First-principles data

With r2SCAN+D4, we obtain for AlGa$_2$Si$_3$P$_3$ (Cm) a cell volume per atom of 20 A^3/atom.